DFT results

Crystal; Symmetry; Functional; Remark; v_L (polycrystal) [km/s]; Aggregate shear-wave velocity V_S [km/s]; θ_D^el [K]
cubic Sr8N4O; F-43m; MACE-MPA-0+D3(BJ) (machine-learned potential); -; 4.248; 2.259; 260.3
L12 CrNi3; Pm-3m; MEAM (force field); -; 5.869; 3.034; 453.1
monoclinic ordered Hf0.5Zr0.5TiCN; C2/m; PBEsol; -; 8.019; 4.847; 719.7
Al3Ga2N3As2; C2; PET-MAD-S 1.6 (machine-learned potential); -; 6.931; 3.949; 533.2
cubic PbAlO3; Pm-3m; MACE-MPA-0 (machine-learned potential); -; 5.154; 2.782; 411.7
orthorhombic Sc2MnRh3; Cmmm; PBEsol; -; 5.561; 2.861; 385.2
rhombohedral MnFe2Ni; R-3m; PBEsol; doubtful; 6.659; 3.873; 587.8
rhombohedral BeHg3Te3S; R3m; PBEsol; -; 3.014; 1.446; 158.4
In6GaB3P4As6; C2; MACE-MPA-0 (machine-learned potential); -; 4.532; 2.269; 267.9
orthorhombic Ir3CoSi2; Pmc2_1; PBEsol; -; 5.347; 2.708; 387.5
Co2Pd2Ni5; C2/m; r2SCAN; -; 5.659; 2.883; 424.4
monoclinic ordered In0.5Ga0.5Al2NP2; Cm; r2SCAN; -; 7.271; 4.109; 524.0
orthorhombic FePd3Cu; Cmcm; PBEsol; -; 5.173; 2.583; 362.7
monoclinic AgSnMnTe3; P2_1/m; PBEsol; -; 3.019; 1.349; 155.3
CuAgB2C8N8; F-43m; PBEsol; -; 5.703; 1.697; 224.4
monoclinic LaLu3Te2SeS; Pm; PBEsol; -; 3.788; 2.007; 229.6
monoclinic Al5GaN2P3As; Cm; PET-OMat-S+D3(BJ) (machine-learned potential); -; 7.191; 4.006; 518.4
monoclinic ordered AlP0.25As0.25Sb0.5; Cm; PBEsol; -; 5.418; 3.025; 341.9
orthorhombic FeIrB; Fdd2; PBEsol; -; 5.161; 2.558; 382.5
cubic CuSnSb; F-43m; PBEsol; -; 3.960; 2.071; 244.6
tetragonal TaTiW2Mo2; I4/mmm; PBEsol; -; 5.154; 2.497; 333.6
cubic Ca2NH; Fd-3m; PBEsol; -; 6.778; 4.125; 543.8
SrAgBi; F-43m; PBEsol; -; 3.108; 1.671; 180.0
trigonal Al5InAs6; P31m; r2SCAN; -; 5.579; 3.162; 364.5